Computed values

| Crystal | Case | Theory | Intrinsic atomic orbital partial charge on ruthenium [e] | Intrinsic atomic orbital charge on the acetonitrile ligand [e] | Mean net charge per inner-sphere water molecule in the intrinsic atomic orbital basis [e] | Charge of the most positive hydrogen atom in the intrinsic atomic orbital basis [e] | Ru spin population |
|---|---|---|---|---|---|---|---|
| aqueous [Ru(C2H3N)(H2O)5]³⁺ ion | octahedral, doublet, ligand bound by 1 N; ligand, in any protonation state: acetonitrile | ωB97M-V/SMD//B3LYP-D4 with no outer waters | 1.43 | 0.26 | 0.26 | 0.461 | 0.91 |